DFT results

MnZn12 (Im-3) | DFT (PBEsol) | density of states within about 0.4 eV of the Fermi level: 0.406 states/eV per atom | spin polarisation near the Fermi level: -8.93 % | largest spin moment on one atom: 2.302 μB
orthorhombic CN<sub>2</sub>O<sub>3</sub>Ti<sub>12</sub> (Cmm2), at 5 GPa | hybrid DFT (HSE06) | density of states within about 0.4 eV of the Fermi level: 0.360 states/eV per atom